r2SCAN+rVV10 predicts that NiBSe₃ (C2/m, #12) has a bulk modulus of 49 GPa. r2SCAN+U+rVV10 predicts that MnAs₂F₁₂ (P1̄, #2) has a bulk modulus of 25 GPa. r2SCAN+rVV10 gives HfAgRbTe₃ (P2₁/m, #11) a bulk modulus of 28 GPa. r2SCAN predicts that Cu₅Na₂Si₄O₁₄ (P1̄, #2) has a bulk modulus of 62 GPa. r2SCAN predicts that V6GaSn (Pm-3) has a bulk modulus of 125 GPa. r2SCAN gives AuRu₂Hf₃ (P4/mmm, #123) a bulk modulus of 186 GPa. r2SCAN gives Co₅NbSc₄ (P4/mmm, #123) a bulk modulus of 114 GPa. r2SCAN gives BeNa₂F₄ (P2₁/c, #14) a bulk modulus of 42 GPa. r2SCAN predicts that Ag2AsS3 (Imm2) has a bulk modulus of 51 GPa. r2SCAN+U predicts that monoclinic V₂MnO₆ has a bulk modulus of 79 GPa. r2SCAN+U+rVV10 predicts that CoC₂O₄·2H₂O (C2/c, #15) has a bulk modulus of 35 GPa. r2SCAN gives Ga₅Co₆Fe (Cmmm, #65) a bulk modulus of 181 GPa. r2SCAN+rVV10 predicts that BaBi2 (P21/m) has a bulk modulus of 32 GPa. r2SCAN gives K2ZnSi (Cmcm) a bulk modulus of 19 GPa. r2SCAN+rVV10 gives SnSr₂SbP (P2₁/m, #11) a bulk modulus of 36 GPa. r2SCAN+rVV10 gives C₁₄H₂₄Cl₁₂MnN₈Nb₆ (Fm3̄m, #225) a bulk modulus of 31 GPa.